Computed values

Cs6 S4 Ti1 [P6_3mc] | r2SCAN+rVV10 | formation energy from the elements: -1.33 eV per atom
Ag2 Be1 S4 Si1 [I-4] | r2SCAN+rVV10 | formation energy from the elements: -0.66 eV per atom
C3 Hf4 [C2/m] | r2SCAN+rVV10 | formation energy from the elements: -1.00 eV per atom
Rb2Ti4O9 (rubidium tetratitanate) [C2/m] | r2SCANh | formation energy from the elements: -3.14 eV per atom
Pr4 Si1 Te3 [I4/mmm] | r2SCAN+rVV10 | formation energy from the elements: -1.53 eV per atom
Ba1 Ga2 Se2 Te2 [Cccm] | HSE | formation energy from the elements: -1.09 eV per atom
LaMgNi2Ge2 [P-3m1] | r²SCAN | formation energy from the elements: -0.62 eV per atom
Br1 Cd1 [C2/m] | HSE | formation energy from the elements: -0.73 eV per atom